Computed values

Compound & Space group & System & Functional & Computed band gap [eV] & observed \\
\hline
BaMg2As2O8 & R-3 & - & HSE06 & 5.75 & - \\
SrLaAu₂P₂ & No. 164 & - & LDA & 0.00 & - \\
Hf₃VN₄ & No. 187 & - & LDA (VWN) & 0.00 & - \\
KLaSe₂ & No. 166 & - & WC & 2.18 & - \\
V₅Si & No. 166 & - & HSE06 & 0.00 & - \\
V₂NiCu & No. 123 & - & vdW-DF-cx & 0.00 & - \\
Y₂Ag₂Te & No. 187 & - & HSE06 & 0.00 & - \\
trigonal Li₂ZrF₆ & - & - & LDA & 6.74 & - \\
fcc Ir & - & +1.6% uniaxial deformation along [110] & HISS & 0.00 & unstrained Ir (fcc, Fm-3m): band gap 0 eV (a metal, no gap) \\
Cd2ZnSe2Te & P3m1 & - & HSE06 & 1.49 & - \\
In₄AsBi₃ & No. 25 & - & PBEsol & 0.00 & - \\
Ag₂BiGaS₄ & No. 82 & - & RS-DDH+SOC & 1.68 & - \\
Ta₃Mo₂Rh & No. 123 & - & HSE06 & 0.00 & - \\
GeC7 & P-43m & - & OFR2 & 2.42 & - \\
MgAgCuIn & No. 216 & - & HSE06 & 0.00 & - \\
Ac₂Lu₂Te₃S₃ & No. 8 & - & HSE06 & 1.00 & - \\